Calculated properties

- NH2/H-terminated AlN(10-10) (one NH2 on each top-layer Al, one H on each top-layer N), N atom (in C9H17N2Zr; bonded to 2 C and Zr; accepting an H bond from N; one of 2 alike) of the adsorbed product of the step N-H* + ZrCp(NMe2)3 → N-Zr(C5H5)(NMe2)2* + HNMe2, coverage = 1.08/nm2: r²SCAN on r²SCAN+rVV10 geometries (remark: the product may have lower forms) initial-state Bader charge of N (no core hole) -1.29 e, Bader atomic charge q(N) in the core-hole final state, hole charge counted -1.21 e, number of electrons gained by the adsorbate on core-hole formation from Bader analysis, which overestimates the charge transfer 0.17, highest minus lowest initial-state N 1s core-level shift (CLS) among like atoms 0.20 eV
- wurtzite GaN, Rh in an interstitial position, charge -1, atom: N with 3 Ga at 1.85 to 1.95 Å and 1 Rh at 2.08 Å, 2.1 Å from the defect: r2SCAN ground-state partial charge on nitrogen from Bader analysis -1.51 e, shift in the QTAIM atomic charge of N from its value in the defect-free crystal 0.10 e
- β-Si3N4, defect pair of Hf incorporated on the Si sublattice and a N-site vacancy, defect charge +3, at the N position coordinated by 3 silicon atoms at 1.73 Å: r2SCAN (remark: the vacancy's electrons may be shared out unevenly) mean Bader charge on 2 N atoms at 3.2 Å from the defect centre -2.30 e, mean Bader charge on 2 N atoms at 3.4 Å from the defect centre -2.30 e, Q_N (Bader, single atom at r = 3.5 Å from the defect centre) -2.28 e, Q_N (Bader, single atom at r = 4.9 Å from the defect centre) -2.28 e, Q_N (Bader, single atom at r = 5.2 Å from the defect centre) -2.28 e